{"compound": "the gas-phase ligand exchange RuOF4 + SiH(CH3)3 → RuH(O)F3 + SiF(CH3)3", "method": "ωB97X-D3(BJ)", "r(Si–F) for the bond formed in the second product [Å]": 1.62, "Mayer bond order of the new Si-F bond in the second product": 1.07, "q_Hirshfeld(Si) in product 2 [e]": 0.45}
{"compound": "the transition state of the gas-phase ligand exchange HfF4 + SiCl4 → HfClF3 + SiCl3F", "system": "singlet path", "method": "ωB97X-D3(BJ)", "Si-F distance (forming bond) [Å]": 1.74, "MBO(Si···F) for the bond being formed": 0.78}